DFT results

According to r2SCAN+rVV10, C₈H₆Cl₂Cu₂N₄ (P2₁/c) has an avg. Bader vol. (Cu) of 13.7 Å3, an avg. Bader vol. (C) of 9.7 Å3, an avg. Bader vol. (N) of 11.7 Å3, an avg. Bader vol. (H) of 6.2 Å3 and an avg. Bader vol. (Cl) of 30.2 Å3.
According to r2SCAN, SrOsO4 (Pbcm) has an avg. Bader vol. (Sr) of 15.6 Å3, an avg. Bader vol. (Os) of 10.2 Å3 and an avg. Bader vol. (O) of 12.3 Å3.
According to r2SCAN, Mg₁₁Rh₄In₉ (Cmmm) has an avg. Bader vol. (Mg) of 6.7 Å3, an avg. Bader vol. (Rh) of 28.9 Å3 and an avg. Bader vol. (In) of 32.1 Å3.
According to r2SCAN, KNa₂RhF₆ (P2₁/c) has an avg. Bader vol. (K) of 19.7 Å3, an avg. Bader vol. (Na) of 8.7 Å3, an avg. Bader vol. (Rh) of 12.2 Å3 and an avg. Bader vol. (F) of 15.5 Å3.
According to r2SCAN, NiTeS₂ (R-3m) has an avg. Bader vol. (Ni) of 9.8 Å3, an avg. Bader vol. (Te) of 28.5 Å3 and an avg. Bader vol. (S) of 20.7 Å3.
At the r2SCAN level, LaSc₃Al₄ (Pmma) shows an avg. Bader vol. (La) of 24.4 Å3, an avg. Bader vol. (Sc) of 13.3 Å3 and an avg. Bader vol. (Al) of 26.7 Å3.
At the r2SCAN level, SrGaO(BO₃) (Pbam) shows an avg. Bader vol. (Sr) of 17.9 Å3, an avg. Bader vol. (Ga) of 9.0 Å3, an avg. Bader vol. (B) of 1.7 Å3 and an avg. Bader vol. (O) of 18.1 Å3.
At the r2SCAN level, Nd₅Si₃C (P6₃/mcm) shows an avg. Bader vol. (Nd) of 21.5 Å3, an avg. Bader vol. (Si) of 33.8 Å3 and an avg. Bader vol. (C) of 18.0 Å3.
At the r2SCAN level, LaPt₄Al (Cmmm) shows an avg. Bader vol. (La) of 19.9 Å3, an avg. Bader vol. (Pt) of 21.1 Å3 and an avg. Bader vol. (Al) of 5.9 Å3.
According to r2SCAN+rVV10, C₁₁H₁₈F₃NO₃ (P2₁/m) has an avg. Bader vol. (C) of 7.4 Å3, an avg. Bader vol. (H) of 5.9 Å3, an avg. Bader vol. (O) of 17.8 Å3, an avg. Bader vol. (N) of 9.5 Å3 and an avg. Bader vol. (F) of 15.5 Å3.
According to r2SCAN+rVV10, Rb₃BiSc₂Se₆ (C2/m) has an avg. Bader vol. (Rb) of 27.7 Å3, an avg. Bader vol. (Bi) of 23.4 Å3, an avg. Bader vol. (Sc) of 11.2 Å3 and an avg. Bader vol. (Se) of 35.8 Å3.
At the r2SCAN+rVV10 level, AuSe₂Br (Cm) shows an avg. Bader vol. (Au) of 21.5 Å3, an avg. Bader vol. (Se) of 23.3 Å3 and an avg. Bader vol. (Br) of 32.2 Å3.
At the r2SCAN+rVV10 level, C₄H₁₁NO₆P₂ (P-1) shows an avg. Bader vol. (C) of 8.8 Å3, an avg. Bader vol. (H) of 4.2 Å3, an avg. Bader vol. (P) of 3.4 Å3, an avg. Bader vol. (O) of 16.9 Å3 and an avg. Bader vol. (N) of 10.5 Å3.
According to r2SCAN, La₂Rh₂Al (Cmce) has an avg. Bader vol. (La) of 22.9 Å3, an avg. Bader vol. (Rh) of 26.5 Å3 and an avg. Bader vol. (Al) of 13.1 Å3.
According to r2SCAN+U, K2Mn(PO4)2 (P-3) has an avg. Bader vol. (K) of 19.5 Å3, an avg. Bader vol. (Mn) of 6.6 Å3, an avg. Bader vol. (P) of 2.8 Å3 and an avg. Bader vol. (O) of 15.0 Å3.
At the r2SCAN level, Mg3NiAg2 (P4/mmm) shows an avg. Bader vol. (Mg) of 6.0 Å3, an avg. Bader vol. (Ni) of 25.0 Å3 and an avg. Bader vol. (Ag) of 28.3 Å3.
At the r2SCAN level, SmRuGe (P4/nmm) shows an avg. Bader vol. (Sm) of 20.9 Å3, an avg. Bader vol. (Ru) of 18.3 Å3 and an avg. Bader vol. (Ge) of 22.5 Å3.
At the r2SCAN+rVV10 level, Sc₃AsTe₃ (P6₃/m) shows an avg. Bader vol. (Sc) of 11.5 Å3, an avg. Bader vol. (As) of 31.4 Å3 and an avg. Bader vol. (Te) of 43.4 Å3.
According to r2SCAN+rVV10, Cd₄TeSe₃ (P-43m) has an avg. Bader vol. (Cd) of 22.8 Å3, an avg. Bader vol. (Te) of 42.7 Å3 and an avg. Bader vol. (Se) of 35.1 Å3.
According to r2SCAN, RhIrGa2 (Fm-3m) has an avg. Bader vol. (Rh) of 15.7 Å3, an avg. Bader vol. (Ir) of 18.6 Å3 and an avg. Bader vol. (Ga) of 10.3 Å3.
According to r2SCAN, EuZn₂Si₂ (I4/mmm) has an avg. Bader vol. (Eu) of 19.2 Å3, an avg. Bader vol. (Zn) of 15.2 Å3 and an avg. Bader vol. (Si) of 20.6 Å3.
According to r2SCAN, Ti₂PtZn (I4/mmm) has an avg. Bader vol. (Ti) of 10.8 Å3, an avg. Bader vol. (Pt) of 24.4 Å3 and an avg. Bader vol. (Zn) of 15.4 Å3.
At the r2SCAN+rVV10 level, CaLa₂Se₄ (Fd-3m) shows an avg. Bader vol. (La) of 22.2 Å3, an avg. Bader vol. (Ca) of 16.9 Å3 and an avg. Bader vol. (Se) of 43.9 Å3.
According to r2SCAN, PtScF7 (P21/c) has an avg. Bader vol. (Pt) of 12.1 Å3, an avg. Bader vol. (Sc) of 8.1 Å3 and an avg. Bader vol. (F) of 12.9 Å3.